Computed values

| Compound | Method | Minimum adatom–N distance in the ground-state adsorption geometry [Å] | Adsorption height at the most stable site, measured from the clean surface's topmost atom [Å] | Bader charge q in the most favorable site [e] | abs(ms) of the adatom from Hirshfeld partitioning, lowest-energy adsorption site [μB] |
|---|---|---|---|---|---|
| single Al adatom on clean TiN(100) | r²SCAN+rVV10 | 1.91 | 1.85 | 0.41 | 0.00 |